DFT results

Compound & Symmetry & Case & Theory & Remark & Result \\
\hline
LiSc3Rh8Ga4 & Pm-3m, no. 221 & neutral Ga vacancy (V_Ga) & r2SCAN & - & total magnetic moment difference (cell with one vacancy minus perfect cell) 0.00 Bohr magnetons \\
TaW3Si8 & P4/mmm, no. 123 & - & r2SCAN & - & compression modulus 223 GPa \\
Re2Pt4N & P63/mmc, no. 194 & - & r2SCAN & - & V/N 13.6 A^3/atom \\
Pt2Cu & P-3m1, no. 164 & - & r²SCAN+rVV10 & - & crystal density 17.91 g/cc; decomposition energy ΔE_d (compound minus competing phases) 33 meV atom⁻¹; energy of cohesion 5.57 eV atom⁻¹; N(E_F) 0.97 per eV per atom \\
chalcopyrite CdSiP2 & - & - & an optimally tuned hybrid (PBE-based, with a spin-orbit correction) & - & calculated band gap indirectness (E_dir − E_g) from the optimally tuned hybrid 0.00 eV \\
CsNaAl2Te2S2 & C2/m, no. 12 & - & r²SCAN+rVV10 & - & enthalpy of formation -1.14 eV atom⁻¹ \\
AcMgNi4 & F-43m & - & r2SCAN & - & crystal density 8.67 g/cc; decomposition energy ΔE_d (compound minus competing phases) 71 meV atom⁻¹; energy of cohesion 4.09 eV atom⁻¹; N(E_F) 0.67 per eV per atom \\
Cs2Ba4CuZn4Ge4Si25 (101) surface & I-4, no. 82 & - & r2SCAN & - & surface energy σ 0.85 J/m² \\
Al4As3P & I-42m & - & HSE06 & - & hole Fermi surface complexity factor (HSE06) 2.0; HSE06 hole effective mass along the lightest direction 0.60 m0; maximum effective mass of holes over all directions with the HSE06 hybrid functional 0.61 m0; minimum same-k energy spacing between the topmost valence band and the next near the valence band maximum in HSE06 0.00 eV; assured hole Fermi surface complexity factor (HSE06) 2.0; assured hole DOS mass m_dh calculated with the HSE06 hybrid functional 0.97 m0 \\
MoCr3C2N2 & Fmm2, no. 42 & - & r2SCAN & - & compression modulus 309 GPa \\
Ru3GaAs2 & P212121, no. 19 & - & r²SCAN+rVV10 & - & largest local moment 0.35 Bohr magnetons; μ_0M_s 0.13 T; absolute value of the spin polarization at E_F 99 %; energetic preference for ferromagnetism over the lowest-lying alternative ordering 4 meV per magnetic atom \\
BiNb9O25 & I-4 & - & HSE06 & - & calculated band gap 2.91 eV \\
Zr36Au17C18S & P-6m2, no. 187 & - & r2SCAN & the magnetic order is undecided & magnetic moment per atom 0.01 μ_B/atom \\
Sr2IrTaO6 (10-1) surface & P21/c, no. 14 & - & r2SCAN & - & surface energy σ 1.60 J/m² \\
Li2MgHfO4 & P2/c & - & r2SCAN & - & modulus of rigidity (G) 66 GPa; modulus of elasticity 167 GPa \\
Cs3BP2 & C2/c, no. 15 & - & HSEsol & - & calculated band gap 2.46 eV \\
TiSi3C4 (10-17) surface & R3m, no. 160 & - & r2SCAN & may be polar & surface energy σ 2.96 J/m² \\
Fe7In(P2O7)4 & P1, no. 1 & - & r²SCAN+U & - & largest local moment 3.46 Bohr magnetons; μ_0M_s 0.00 T; energetic preference for ferromagnetism over the lowest-lying alternative ordering -3 meV per magnetic atom \\
Bi2MgTe4 & R-3m & neutral Mg vacancy & r²SCAN+rVV10 & - & total magnetic moment difference (cell with one vacancy minus perfect cell) 0.00 Bohr magnetons \\
LuCuMg3S5 & Cmcm, no. 63 & - & r2SCAN & - & enthalpy of formation -1.56 eV atom⁻¹ \\
NaSc(CO3)2 & R-3, no. 148 & - & r2SCAN & - & V/N 11.0 A^3/atom \\
ScMo3 (0001) surface & P3m1, no. 156 & - & r2SCAN & - & surface energy σ 2.36 J/m² \\
SrIn2S4 & Cccm & Cd on In's site & the study of a defect (r²SCAN+rVV10, along one configuration coordinate) & - & width of the acceptor-related luminescence band at room temperature 0.38 eV; Huang–Rhys parameter S of the defect center 22.3 \\
CdZn2Sn3N6 & I-42d, no. 122 & - & r²SCAN+rVV10 & - & V/N 14.0 A^3/atom \\
Re25Ga4 & I-43m, no. 217 & - & r2SCAN & - & enthalpy of formation 0.04 eV atom⁻¹ \\
Ba2HfZrN4 & P4/nmm, no. 129 & - & r2SCAN & - & calculated band gap 1.50 eV \\
RuPt & R-3m, no. 166 & - & r2SCAN & - & modulus of rigidity (G) 128 GPa; modulus of elasticity 334 GPa \\
GeRu3Te2 & P63/mmc, no. 194 & - & r2SCAN & - & V/N 21.1 A^3/atom \\
ReSiP & P3m1, no. 156 & - & r²SCANh & - & calculated direct gap E_g^dir 0.47 eV; crystal density 8.53 g/cc; decomposition energy ΔE_d (compound minus competing phases) 212 meV atom⁻¹ \\
Nb5Ge4 & P1, no. 1 & compare: mixture & BEEF-vdW against the same mixture relaxed again & - & ΔE vs. competing-phase mixture (BEEF-vdW) 95 meV atom⁻¹ \\
alpha-Bi2Mo3O12 & - & - & r2SCAN & - & enthalpy of formation -1.91 eV atom⁻¹ \\
Sn3O2F2 & P21/m, no. 11 & - & r²SCAN+rVV10 & - & crystal density 5.89 g/cc; energy of cohesion 4.38 eV atom⁻¹ \\